Q: What does r2SCAN give for intermetallic RuRh2 in R-3m?
A: The formation energy is 0.00 eV/atom.

Task: estimate the r2SCAN result for K1 N9 O2 Zr10 in R-3m.
Answer: formation energy -2.08 eV/atom

Q: What does r2SCANh give for B1 Hf1 Mg5 Nb5 O21 in Cc?
A: The formation energy is -2.95 eV/atom.

Q: What does r2SCAN+U give for H1 Mo1 O2 in Pnma?
A: The formation energy is -1.64 eV/atom.

Task: estimate the r2SCAN result for Cr4ZrN5 (chromium zirconium nitride) in P6_3/mmc.
Answer: formation energy -1.03 eV/atom

Task: estimate the r2SCAN+U result for Fe17V2O4(PO4)11 in P1.
Answer: formation energy -2.16 eV/atom

Q: What does r2SCAN+rVV10 give for CaCdSe2 in R-3m?
A: The formation energy is -1.47 eV/atom.

Q: What does r2SCAN+rVV10 give for La3 N1 Sb3 in C2/m?
A: The formation energy is -1.32 eV/atom.